Simulation summary

alpha-gallium sesquioxide in R-3c, #167, tungsten incorporated on the gallium sublattice, in the q = +3 charge state by HSE06 (partly with r2SCAN force constants) + T-matrix (remark: not checked against measurements; the defect's scattering is probably a little low; a charged defect's resonance can depend on the cell's size) => lowest resonance frequency of phonon scattering from scattering phase shifts, sharp and broad resonances alike 2.7 THz
GaSb(110) clean surface, reaction AsH3(g) → AsH2* + H* (dissociative adsorption; AsH2 goes to the Ga atom and H to the Sb atom) at two bonded surface atoms (bare Ga and bare Sb), periodic surface cell, 1.58 nm² by r2SCAN+rVV10 => ΔZPE‡ (transition state minus adsorbed state) -0.10 eV, zero-point vibrational contribution to the energy of the activated complex, relative to the separated reactants -0.04 eV, ZPE contribution to the adsorption energy of the precursor state before reaction 0.05 eV, change in zero-point energy from the separated reactants to the product 0.00 eV
titanium deposition via Ti(C6H6)2(g) + 18 H2(g) → Ti(s) + 12 CH4(g) by r2SCAN+rVV10//rev-vdW-DF2 (remark: this method missed its lab check, putting depositions too far uphill) => electronic energy change of the reaction, ΔE -14.31 eV, free energy change of the reaction at 200 °C, 1 bar of each gas -8.29 eV, free energy change of the reaction at 300 °C, 1 bar of each gas -7.62 eV, free energy change of the reaction at 400 °C, 1 bar of each gas -6.88 eV
first-order saddle point on the gas-phase protolysis pathway from Ga(C2H5)(NH2)2 + NH3 to Ga(NH2)3 + C2H6, on the singlet potential energy surface by ωB97X-D3(BJ) => bond-forming H···C distance 1.44 Å, forming-bond H-C Mayer BO 0.43
the gas-phase protolysis TaBr5 + CH3CH(CH3)OH → Ta(CH3CH(CH3)O)Br4 + HBr by PBE0-D3(BJ)//ωB97X-D3(BJ) (remark: the same calculation in ωB97M-V missed its lab check on activation energies) => activation enthalpy at 298 K relative to the separated reactants on the singlet surface -18.2 kJ mol⁻¹
titanium(III) nitride in Fm-3m, #225, interstitial carbon atom, minimum-energy C_N kick-out configuration, C adjacent to 1 N, N host atoms displaced from lattice sites, C delivered from CH4 with release of H2 by r2SCAN (remark: not checked against measurements) => dissolution energy neglecting zero-point vibrations 6.96 eV, dissolution energy including zero-point vibrational energy 6.42 eV
In-Ga-Zn oxide (amorphous, 2:3:1 metal atomic ratio), O atom (bonded to 3 Ga; 3.51 Å from the defect) at interstitial H (charge -1; as a hydroxyl; nearest metals Ga at 2.6 Å, Ga at 2.6 Å, Ga at 2.8 Å, Ga at 3.4 Å and Zn at 3.4 Å) by r2SCAN (remark: not checked against measurements; a learned potential made the glass; it may ionize in a larger cell; metals trap two of the electrons, and in HSE06 such forms are almost never as stable as charge +1; without the cell's charged background, about 0.2 eV higher per unit of positive charge; with the core hole its sign may differ) => O 1s XPS binding energy shift (initial-state approximation) referenced to the mean of all O sites in the defect-free film 0.02 eV, initial-state contribution to the O 1s binding energy shift, referenced to the same atom with no defect present 0.04 eV
w-aluminium nitride, beryllium-germanium pair (Be_Al–Ge_Al), global-minimum configuration found for each charge state by DD-r2SCAN (remark: the pair may not be bound; its two charges lie on unlike sites or axes; not checked against measurements) => (0/2−) CTL above the VBM 5.87 eV, rate of change with pressure of E_T − E_V for the (0/-2) level 30 meV/GPa, pressure coefficient of E_C − ε(0/-2) 14 meV/GPa
O vacancy near the SiO2/strained-Si0.75Ge0.25(001) interface, strain set by Si, a-SiO2 side, 0.4 Å from interface 1, site with 2 Si nearest neighbors by HSE06 (remark: one site in one model; one charge is only metastable; this method missed its lab check; includes rebonding) => defect transition level above the valence band of Si0.75Ge0.25 for charge +2 → +1, without lattice relaxation after the transition 0.39 eV, E_relax after vertical transition (+2 → +1) 0.42 eV, mass-weighted displacement ΔQ between charge states +2 and +1 11.2 amu^½ Å
ZB ZnS(110) at a coverage of 1 H2S per top-layer Zn (2/3 as H2S*, 1/3 as SH* + H*), gain peak (mostly the S-H stretch of weakly hydrogen-bonded SH2 bonded to Zn; the higher in wavenumber of 2 such) in the infrared difference spectrum (after less before, reacting groups only, field normal to the surface, 20 cm-1 line width) of the step S-H* + MoO2Cl2 → S-MoO2Cl* + HCl, supercell cross-section 1.2 nm² by r2SCAN+rVV10 (remark: not checked against measurements; the product may have lower forms) => IR intensity gain per cell, expressed as a single line of equal peak height 3.8 km/mol
a-Ga-Zn-O (cation ratio Ga:Zn = 1:1), Ga atom (bonded to 4 O at 1.85 to 1.87 Å), no defects, quench #5 by HSE06 on r2SCAN geometries (remark: such values missed their lab check; a learned potential made the glass) => ⁷¹Ga NMR quadrupolar coupling parameter C_Q 7.4 MHz
an extra S atom in amorphous TaN, in one cell, at the highest saddle of the easiest endless path, with nearby atoms N 1.61, Ta 2.33, Ta 2.34, Ta 2.80 Å away by r2SCAN (remark: a learned potential made the glass) => imaginary mode frequency of S, lowest of three, host atoms frozen 94 cm-1, middle of the three S normal-mode frequencies in a rigid host 461 cm-1, vibrational frequency ν_max of S (highest of 3 modes, fixed host) 584 cm-1
amorphous Ga-Zn oxide (Ga:Zn = 5:1), O atom (of a hydroxyl; neighbours Ga at 1.94 Å (which has 3 O), Ga at 2.03 Å (6 O), Zn at 2.10 Å (5 O); H at 1.019 Å; 1.02 Å from the defect) at interstitial H (charge -1; as a hydroxyl; nearest metals Zn at 2.5 Å, Ga at 2.5 Å, Ga at 2.6 Å, Ga at 2.6 Å and Ga at 2.8 Å) by HSE06 on r2SCAN geometries (remark: such values missed their lab check; a learned potential made the glass; metals trap two of the electrons) => ¹⁷O quadrupolar coupling constant C_Q 4.35 MHz, electric-field-gradient (EFG) asymmetry η 0.57
4H-carborundum in P63mc, #186, arsenic-boron pair (As_Si–B_C), on the quasi-cubic site of C and the quasi-cubic site of Si, net spin 1 μB at charge +1 and 0 μB at charge 0 by HSE06 => (+/0) CTL above the VBM 0.08 eV, (+/0) CTL below the CBM 3.06 eV
reaction Hf(HN(CH3)2)(NH2)(Cp)* → Hf(NH2)(Cp)* + HN(CH3)2* on Hf/N-terminated HfN(100) by optB88-vdW//rev-vdW-DF2 (remark: this method puts whole depositions too far uphill) => reaction energy relative to isolated adsorbed species, without coadsorbate interactions -0.79 eV
alpha-aluminum(III) oxide in R-3c, #167, chromium incorporated on the aluminum sublattice, charge +2, spin 1/2, about C1 symmetry, nucleus: Al with 6 O at 1.82 to 2.05 Å, 2.84 Å from the atom with the most spin by PBEsol on HSE06 geometries => spin-up minus spin-down electron count in the atom's Voronoi cell 0.005 electrons
Si–H bond-breaking reaction of the model silicon cluster Si(SiH3)3-H with HF2⁻ in water, with 4 extra explicit water molecules and 1 M etchant, via a direct route with no adduct, other than the lowest route identified by PBE0-D3(BJ)/SMD//B3LYP-D4 (remark: this method missed its lab check) => Gibbs free energy barrier at 25 °C (largest rise from the reactants or any preceding minimum) 92.2 kJ mol⁻¹
gaseous IrHCl2, name: dichlorohydridoiridium by binary-encounter-Bethe (BEB) theory on G0W0 levels//ωB97X-D3(BJ) (remark: not checked against measurements) => total ionization cross section at an incident electron energy of 70 eV 13.5 Å², total ionization cross section at an incident electron energy of 100 eV 13.0 Å², total ionization cross section at an incident electron energy of 200 eV 10.2 Å², total ionization cross section at an incident electron energy of 500 eV 5.95 Å², total ionization cross section at an incident electron energy of 1000 eV 3.59 Å²
a-In-Zn-O (cation ratio In:Zn = 1:1), O atom (bonded to 3 In and 1 Zn; 3.51 Å from the defect) at interstitial H (charge -1; as a hydroxyl; nearest metals Zn at 2.3 Å, In at 2.5 Å, Zn at 2.5 Å, Zn at 2.7 Å and In at 3.0 Å) by HSE06 on r2SCAN geometries (remark: such values missed their lab check; a learned potential made the glass; it may ionize in a larger cell; metals trap two of the electrons, and in HSE06 such forms are almost never as stable as charge +1; includes a lasting rearrangement of the glass) => ¹⁷O quadrupolar coupling constant C_Q -3.28 MHz
monoclinic (P21/c) Hf0.5Zr0.5O2 with Sc on 6.25% of the cation sites and P on 6.25% of the cation sites, stress-free, one quasi-random Hf14Zr14Sc2P2O64 cell by r2SCAN+rVV10 => monoclinic cell angle 99.0 deg, crystal volume per cation-sublattice site 34.90 Å³
O vacancy with added Cl near the interface of amorphous SiO2 on β-Ga2O3(-201), 1.0 Å from interface 1 on the β-Ga2O3 side by HSE06 (remark: one site in one model; this method missed its lab check) => defect transition energy (+1/0) measured upward from the top of the β-Ga2O3 valence band 4.14 eV
the reaction H2O* → OH* + H* on Ru(0001) precovered with 2.9 CH2CHCH2 per nm², 1.02 nm² cell by rev-vdW-DF2 (remark: this method missed its lab check on clean surfaces' barriers; any barrier to entering the layer is left out) => apparent activation energy relative to the gas-phase reactant 0.14 eV
β-trisilicon tetranitride, germanium-silicon pair (Ge_Si–Si_N), charge +2, Cs symmetry, local vibrational mode: the 3rd highest of 3, mostly of atoms other than the defect's Si, in a phonon gap by PBEsol at r2SCAN's lattice (remark: its lab check passed, but had no case like this; may lie within the host's longitudinal optical band) => harmonic wavenumber 754 cm-1
C interstitial near the nitrided SiO2/4H-SiC interface on the polar (0001) and (000-1) faces, 2.2 Å into the amorphous SiO2 from interface 2, the C face, (000-1), of 4H-SiC against nitrided SiO2, bonded to 1 O + 1 Si at charge +2, bonded to 1 O + 2 Si at charge -2 by HSE06 (remark: one site in one model; one charge is only metastable; includes a wider rearrangement of the stack; its rebonding leaves an atom further out short of a bond; the defect moves or rebonds away from this site; not converged with the cell's size; this method missed its lab check) => optical transition level for charge -1 → -2 above E_V of 4H-SiC 3.88 eV, E_relax after vertical transition (-1 → -2) 0.71 eV, optical transition level for charge -2 → -1 above E_V of 4H-SiC 2.13 eV, E_relax after vertical transition (-2 → -1) 1.04 eV, mass-weighted displacement ΔQ between charge states -1 and -2 2.2 amu^½ Å
In-Ga-Zn oxide (amorphous, 2:1:3 metal atomic ratio), Ga atom (bonded to 5 O; 2.44 Å from the defect) at an O vacancy (charge +2; the missing O was bonded to 2 Ga and 2 Zn; nearest metals Ga at 1.9 Å, Zn at 2.4 Å, Ga at 2.4 Å, Zn at 2.5 Å and Zn at 3.6 Å) by LAK on r2SCAN geometries (remark: such values missed their lab check; a learned potential made the glass; includes a lasting rearrangement of the glass) => ⁷¹Ga NMR quadrupolar coupling parameter C_Q -20.0 MHz
Nb2O5 (amorphous), reaction Nb-O + NH3 → Nb-NH2 + H-O of one molecule with one Nb-O bond, one scissile bond of 1.84 Å selected for a low-lying transition state, with 5 O around the target Nb and 2 Nb around the leaving O, whose other bond is at 132° to it by rev-vdW-DF2 on r2SCAN+rVV10 geometries (remark: not checked against measurements; a learned potential made the glass; other bonds change too; the search is unsure in glasses with a metal) => energy of the unreacted molecule adjacent to the bond vs. the isolated molecule and guest-free glass -1.28 eV
Ag diffusion along the Σ17 (410)[001] symmetric tilt grain boundary in fcc Cu by r2SCAN (remark: this method missed its lab check) => E_seg relative to the most stable bulk Cu site (negative = bound) -0.87 eV
gas-phase dissociative ionization e⁻ + Mg(NMe2)(OH) → Mg(OH) + NMe2⁺ (rearranged) + 2 e⁻ by ωB97M-V//ωB97X-D3(BJ) (remark: not checked against measurements) => reaction threshold energy from thermochemistry at 0 K 8.66 eV
single copper adatom at the B-type step edge, with its triangular microfacet, on silver (111) by transition-state theory on RPBE with r2SCAN+rVV10's prefactor (remark: the same calculation in r2SCAN+rVV10 missed its lab check on barriers; the prefactor is assumed, and may be tenfold off) => exchange-mediated step-descent rate per path, 25 °C 1.7e+10 s⁻¹, exchange-mediated step-descent rate per path, 100 °C 4.5e+10 s⁻¹
Cl-covered monoclinic HfO2(-111), 9.2 Cl atoms/nm², reaction Hf* + 4 Cl* + 2 iPrOH(g) → Hf vacancy + HfCl2(OiPr)2(g) + 2 HCl(g) at a top Hf atom (originally bonded to 4 O and 3 Cl), 1.31 nm^2 surface supercell by rev-vdW-DF2//r2SCAN+rVV10 (remark: r2SCAN+rVV10 missed its lab check on which materials etch; includes the strain of a crowded layer; may include a rearrangement of the surface) => net reaction energy per atom removed 0.89 eV
the aqueous cleavage of the Si-N bond of Si(OSiH3)2(NH2)-NHSiH3 (a cluster model of silicon oxynitride) by HF with HCl, 3 further explicit waters, etchant at 1 mol/L, its parts already together, associative path by B3LYP-D4/C-PCM (remark: this method missed its lab check; probably overstates the barrier, as another protonated group would leave first; another path, with a much lower barrier, may be taken instead; ωB97M-V's Si-N barriers are far below those from measured etch rates) => Gibbs free energy increase at 25 °C between the two points that define the ωB97M-V barrier 28.1 kJ mol⁻¹
wurtzite ZnO in P63mc, Cu on Zn's site next to a vacancy of O, charge 0, spin 1/2, about Cs symmetry, nucleus: O with 4 Zn at 1.97 to 2.01 Å, 3.12 Å from the atom with the most spin by r2SCAN on HSE06 geometries (remark: this charge is never the stable one) => spin-up minus spin-down electron count in the atom's Voronoi cell 0.012 electrons